compound	case	theory	remark	result
O loss from adsorbed HCHO to give CH2* and O* on Mo(110) after preadsorption of 2.3 C5H5 per nm²	slab cell with a surface area of 1.75 nm²	RPBE//rev-vdW-DF2	-	E_a from the adsorbed reactant 0.50 eV; reverse reaction barrier with respect to separately adsorbed products 1.94 eV
the reaction NiCp(NO)* → Ni(NO)* + (Cp)* on Si-terminated NiSi2(111) precovered with 5.2 I per nm²	1.15 nm² cell	optB88-vdW//rev-vdW-DF2	the same calculation in rev-vdW-DF2 missed its lab check on clean surfaces' barriers; an adsorbed state may be short-lived	E_a from the adsorbed reactant 0.77 eV
the reaction WF6* → WF5* + F* on Si-terminated tetragonal WSi2(112) precovered with 6.4 Cl per nm²	1.24 nm² cell	r2SCAN+rVV10//rev-vdW-DF2	the same calculation in rev-vdW-DF2 missed its lab check on clean surfaces' barriers; the surface itself rearranges; the layer has a lower arrangement that the search missed; may include a further rebuilding of the surface	E_a from the adsorbed reactant 0.49 eV
the reaction HCOOH* → CHOH* + O* on Ru(0001) precovered with 3.1 Me-amd per nm²	1.59 nm² cell, Me-amd: N,N'-dimethylacetamidinate	optB88-vdW//rev-vdW-DF2	the same calculation in rev-vdW-DF2 missed its lab check on clean surfaces' barriers	E_a from the adsorbed reactant 0.85 eV; transition-state level on the energy profile, with the gas-phase reactant as zero 0.28 eV
surface step cyclo[CH(SiI3)CHCHCHCH]* → (Cp)* + SiI3* on the Si-terminated ZrSi2(021) surface (axes c < a < b)	-	optB88-vdW//rev-vdW-DF2	the same calculation in rev-vdW-DF2 missed its lab check	E_a from the adsorbed reactant 0.96 eV; transition-state level on the energy profile, with the gas-phase reactant as zero -0.79 eV
MoBr2* → MoBr* + Br* on the Si-terminated (10-11) surface of hexagonal MoSi2	-	optB88-vdW//rev-vdW-DF2	the same calculation in rev-vdW-DF2 missed its lab check	E_a from the adsorbed reactant 0.29 eV
the reaction HfH(cyclo[CCHCHCHCH])(NH)Cl* → HfH(cyclo[CCHCHCHCH])(NH)* + Cl* on Hf/N-terminated HfN(100)	-	optB88-vdW//rev-vdW-DF2	the same calculation in rev-vdW-DF2 missed its lab check	E_a from the adsorbed reactant 0.35 eV
surface reaction SiBr2N(CH3)2(ads) → SiBrN(CH3)2(ads) + Br(ads) on C49-TiSi2(021) with Si termination (lattice parameters a < c < b)	-	optB88-vdW//rev-vdW-DF2	the same calculation in rev-vdW-DF2 missed its lab check	E_a from the adsorbed reactant 0.10 eV